DFT results

[rev-vdW-DF2] Ta(HN(CH3)2)(NH) adsorbed on N-terminated ε-TaN(10-11): adsorbate net charge from Bader charge analysis = -0.07 e, ΔWF on adsorption, 1.12 nm² per adsorbate = -1.22 eV, largest harmonic frequency of the adsorbed species = 3333 1/cm
[detailed balance with unit sticking on optB88-vdW//rev-vdW-DF2] AlBrCl2(ads) on Al3Ti(110) with Al termination (remark: the same calculation in rev-vdW-DF2 missed its lab check on binding energies): log10 of the rate constant for desorption in s⁻¹ at 200 °C = -4.5, log10 of the rate constant for desorption in s⁻¹ at 300 °C = -0.8, log10 of the rate constant for desorption in s⁻¹ at 400 °C = 1.8
[optB86b-vdW] BN/Ga2Se3 heterobilayer with polar α-In2Se3-type Ga2Se3, √7×√7 on √3×√3 cells, rotated by 11°, the polar layer strained to fit, the polar layer's dipole away from BN, which lies on its sixfold side (remark: not checked against measurements): interlayer E_bind = 18.44 meV/Å^2, vertical distance between the nearest atomic planes of adjacent layers = 3.430 Å, ΔV (vacuum above minus vacuum below) = -0.880 V
[r2SCAN] rutile MgF2, tungsten at the magnesium position: distance between W and its nearest neighbor F in the +4 charge state = 1.87 Å, off-center displacement of W (charge state +4) = 0.53 Å, distance between W and its nearest neighbor F in the +3 charge state = 1.86 Å, off-center displacement of W (charge state +3) = 0.00 Å, distance between W and its nearest neighbor F in the +2 charge state = 1.96 Å, off-center displacement of W (charge state +2) = 0.01 Å
[LAK on r²SCAN geometries] amorphous In-Ga-Zn-O (In:Ga:Zn = 2:2:1), O atom (bonded to 1 In, 1 Ga and 1 Zn; 2.71 Å from the defect) at interstitial H (charge -1; as H on metal; nearest metals Ga at 1.6 Å, In at 2.5 Å, Zn at 3.3 Å, Zn at 3.3 Å and In at 3.3 Å) (remark: such values missed their lab check; a learned potential made the glass; usually not the lowest form at this charge): C_Q(¹⁷O) = 4.70 MHz
[LAK + Boltzmann transport with a constant mean free path] Pt5SnP (platinum tin phosphide) (P4/mmm), r2SCAN structure (remark: the same calculation in r2SCAN missed its lab check; the lattice has imaginary phonons at 295 K in one or more functionals): apparent Hall density at T = 295 K based on the magnitude of the average R_H = 2.21 ×10²² cm⁻³, Hall mobility μ_H at 295 K per nanometer of mean free path = 1.70 cm2/V·s
[rev-vdW-DF2//r²SCAN+rVV10] otherwise clean silicon (001)-(2×1) surface, reaction GeH2* → Ge* + H2(g) (elimination from an adsorbed fragment; the group's H leaves with one of its own H atoms) bridging neighbouring atoms of two dimers in one row (Si and Si), 2.36 nm² cell (remark: not checked against measurements; a state with two lone dangling bonds may have a lower, spin-polarized form; includes a rearrangement after desorption): desorption energy of the volatile product = -0.58 eV
[HSE06] Ga-Y co-doped wurtzite AlN with 16.7% Ga and 16.7% Y on the cation sites, stress-free, one quasi-random Al32Ga8Y8N48 cell: c-axis longitudinal acoustic velocity with piezoelectric stiffening = 8.74 km/s
[LDA] scandium-doped wurtzite GaN (37.5% of cation sites), stress-free, one quasi-random Ga30Sc18N48 cell, uniform polarization reversal through the layered hexagonal structure (remark: the same calculation in r2SCAN+rVV10 missed its lab check; real films switch at far lower fields): intrinsic coercive field from the maximum slope of the switching path, forward = 14.3 MV/cm, intrinsic coercive field from the maximum slope of the switching path, backward = 14.3 MV/cm
[r²SCAN + Landauer transport] P at the (11-21)[1-100] symmetric tilt grain boundary in hcp Ru, substituting for Ru, 4.77 solute atoms per nm² (remark: this method missed its lab check on pure metals' clean boundaries; the solute changed the boundary's structure; may not be converged): increase in resistance-area product over the clean boundary = 0.409 fΩ m², RA = 0.805 fΩ m², average electron reflection coefficient = 55.9 %, Landauer conductance per unit area = 0.6937 ×10¹⁵ S/m²
[r²SCAN+rVV10 with HSE06 band edges] ZnTe (F-43m), interstitial W, with the pure elements as reservoirs (remark: a lower state may be missing; not checked against measurements): defect formation energy at mid-gap = 5.45 eV, energetically most favorable charge state, Fermi level halfway between VBM and CBM = 1 e
[r2SCAN] substitutional C on the N site in the TiN(111)/orthorhombic Hf0.5Zr0.5O2/TiN(111) stack with 5.6 extra O atoms per nm², 1.1 Å inside the electrode from interface 1, at a site bonded to 6 Ti, 6.3×10¹³ per cm² (remark: one site in one model): d(C–Ti), shortest bond of the C atom = 2.05 Å, net Bader charge of the C atom = -2.06 e